Computed values

ωB97M-V/SMD//B3LYP-D4 run on two-HF pathway for Si–N cleavage of the silicon nitride model cluster Si(NH2)F2-N(SiH3)2 in water, extra explicit H2O: 3, etchant: 1 mol/L, preassociated, mechanism: associative (remark: this method missed its lab check; rough, as its top isn't a saddle; ωB97M-V's Si-N barriers are far below those from measured etch rates) finished: Gibbs free energy barrier at 25 °C (largest rise from the reactants or any preceding minimum) = 39.3 kJ mol⁻¹, log10(k_Eyring/s⁻¹) per bond at 25 °C with 1 mol/L pre-associated etchant = 5.9
r²SCAN ΔSCF on r²SCAN+rVV10 geometries run on α-Al2O3 (0001) (hydroxylated, bridging OH: 15.3 nm⁻²), Zr atom (in C7H11NZr; bonded to N and 5 C, and to 3 O of the surface) of the adsorbed product of the step O-H* + O-Zr(C5H5)(NMe2)2* → (O)2Zr(C5H5)(NMe2)* + HNMe2 (earlier: ZrCp(NMe2)3 binds at O-H and loses NMe2 as HNMe2), at a coverage of 0.73/nm² (remark: not checked against measurements; the product may have lower forms; less sure for a transition metal in a compound) finished: Zr 3d5/2 CLS relative to gas-phase ZrCp(NMe2)3 reference (Zr bonded to 3 N and 5 C) = 0.03 eV, initial-state part of the Zr 3d5/2 shift (relative to Zr bonded to 3 N and 5 C in gaseous ZrCp(NMe2)3) = 0.53 eV, final-state (screening) part of the Zr 3d5/2 shift (relative to Zr bonded to 3 N and 5 C in gaseous ZrCp(NMe2)3) = -0.50 eV
optB88-vdW//rev-vdW-DF2 run on COOH on chd-precovered Ru(0001) (1.9 chd/nm²), 1.59 nm² cell, chd: 1,3-cyclohexadiene (remark: the same calculation in rev-vdW-DF2 missed its lab check on clean surfaces; the clean surface's cell may differ in width) finished: change in adsorption energy relative to the clean surface (positive = weaker binding) = -0.01 eV
r²SCAN+rVV10 run on amorphous WO3, reaction W-O + NH3 → W-NH2 + H-O of one molecule with one W-O bond, at one 1.93 Å bond picked as typical, with the attacked W bonded to 6 O, and the leaving O to 2 W at an angle of 109° to the bond, with the molecule beside it, before it reacts (remark: a learned potential made the glass; its cells are open ones, with large voids) finished: d(W–O) between the attacked and leaving atoms = 1.91 Å, d(W–N) between the attacked atom and the N from the molecule = 2.27 Å, distance d(N–H) between the molecule's N and the H being transferred = 1.02 Å, distance between the leaving O and the transferred H = 2.30 Å
ωB97X-D3(BJ) run on the gas-phase abstraction Co(Me-amd)2 + H → Co(CH3NC(CH2)NCH3)(Me-amd) + H2, Me-amd: N,N'-dimethylacetamidinate finished: d(H–H) of the new bond in the second product = 0.76 Å, H–H Mayer bond order (newly formed bond, second product) = 1.00
PBEsol on HSE06 geometries run on 4H-SiC (space group P63mc), P on C's site next to P on Si's site, 4H polytype, charge +1, spin 1/2, on the hexagonal site of C and the quasi-cubic site of Si, about Cs symmetry, nucleus: P with 3 C at 1.79 to 1.80 Å and 1 P at 2.20 Å, part of the defect and with the most spin (remark: this charge is never the stable one; the isotropic part lacks core polarization; in a test radical the isotropic part was over 25% off the all-electron value) finished: A_iso(³¹P) = 82.1 MHz, b(³¹P) (A∥ = a + 2b) = 73.8 MHz
transition-state theory on HSE06-D3(BJ)//r²SCAN+rVV10 run on bixbyite-structure In2O3(111) surface hydroxylated with 3.4 bridge-bonded OH per nm², reaction O-H* + O-In(acac)2* → (O)2In(acac)* + Hacac (later ligand exchange; following O-H* + In(acac)3 → O-In(acac)2* + Hacac; the grafted In is bonded to one O and one OH of the surface), lateral cell area of 1.78 nm² (remark: r2SCAN+rVV10 missed its lab check on barriers; a higher saddle may lie on the way; may be largely strain; the products lie above the transition state) finished: common logarithm of the reaction rate constant over the barrier (s⁻¹) at T = 100 °C = -15.4, common logarithm of the reaction rate constant over the barrier (s⁻¹) at T = 200 °C = -9.4, common logarithm of the reaction rate constant over the barrier (s⁻¹) at T = 300 °C = -5.5, common logarithm of the reaction rate constant over the barrier (s⁻¹) at T = 400 °C = -2.8
ωB97M-V/C-PCM//B3LYP-D4 run on SiF3-NHSiH3 + H3PO4 reaction in water (Si–N bond breaking, silicon nitride cluster model), 1 extra explicit H2O, 1 M etchant, associative mechanism (remark: this method missed its lab check) finished: Gibbs free energy change for forming the third intermediate (adduct) from the isolated reactants at 25 °C = -26.1 kJ mol⁻¹, Gibbs free energy of TS4 relative to the separated reactants (Si-N cleavage, 2 H transfers) at 25 °C = 19.0 kJ mol⁻¹, ΔG of the product complex vs. separated reactants (25 °C) = -52.9 kJ mol⁻¹
rev-vdW-DF2 run on α-cristobalite SiO2(101) with 4.9 single silanols per nm², band of the C-C stretch of CH3 bonded to C (mixed with the rock of CH3 bonded to C; the lower in wavenumber of 2 such; 3 modes per cell) at the reacting site after the step O-H* + Hf(OEt)4 → O-Hf(OEt)3* + EtOH, 1.6 nm² cell (remark: not checked against measurements; the product may have lower forms) finished: IR intensity per cell with the field normal to the surface = 13 km/mol
LAK ΔSCF on r²SCAN geometries run on amorphous Ga-Zn oxide (Ga:Zn = 1:5), Zn atom (neighbours O at 1.92, 1.95 and 1.96 Å; H at 1.57 Å; nearest metal Zn at 2.93 Å; 1.57 Å from the defect) at interstitial H (charge -1; as H on metal; nearest metals Zn at 1.6 Å, Zn at 1.7 Å, Zn at 2.8 Å, Zn at 3.1 Å and Zn at 3.2 Å) (remark: not checked against measurements; a learned potential made the glass; usually not the lowest form at this charge; includes a lasting rearrangement of the glass; without the cell's charged background, about 0.2 eV higher per unit of positive charge) finished: ΔE_B(Zn 2p) with respect to the pristine-film Zn average = -0.43 eV
r2SCAN run on non-crystalline In-Zn oxide of metal composition In:Zn = 1:1, O atom (bonded to 3 In and 1 Zn; 3.23 Å from the defect) at an O vacancy (charge 0; the missing O was bonded to 1 In and 3 Zn; nearest metals In at 1.9 Å, Zn at 2.0 Å, Zn at 2.3 Å, Zn at 2.4 Å and In at 2.9 Å) (remark: such values missed their lab check; a learned potential made the glass; it may ionize in a larger cell) finished: C_Q (e²qQ/h) of ¹⁷O = 3.99 MHz, EFG tensor asymmetry = 0.60
DD-RSH-CAM run on tetragonal HfSiO4 (space group I41/amd), Au-on-Hf substitution (remark: the carriers may be the host's own; a charge may not be stable; a further charge may be stable) finished: maximum stable charge state, q_max = 3 e